DFT results

H_i in a-InGaZnO4 (quench rate 270 K/ps), charge -1 (hydroxyl), O–Ga bond lengths 2.05 and 2.10 Å, O–Zn 2.18 Å, H to next O 2.48 Å / DFT-r2SCAN (remark: a learned potential made the glass; this method's wavenumbers just missed their lab check) / harmonic O-H stretch wavenumber 3731 cm-1 / O-H bond length 0.966 Å / Bader charge of H 0.57 e
H interstitial in amorphous In-Ga-Zn-O (In:Ga:Zn = 2:2:1), q = +1, O–H group with O–Ga = 1.87, 2.05 Å and H···O = 1.73 Å to the next O / DFT-r2SCAN (remark: a learned potential made the glass; this method's wavenumbers just missed their lab check) / harmonic O-H stretch wavenumber 3120 cm-1 / O-H bond length 0.997 Å / Bader charge of H 0.60 e
H interstitial in amorphous In-Ga-Zn-O (In:Ga:Zn = 1:3:6), H in a hydroxyl, charge state q = +1, hydroxyl O attached to Zn at 1.97 Å and to In at 2.14 Å, next O 2.25 Å from this H / DFT-r2SCAN (remark: a learned potential made the glass; this method's wavenumbers just missed their lab check) / harmonic O-H stretch wavenumber 3649 cm-1 / O-H bond length 0.970 Å / Bader charge of H 0.58 e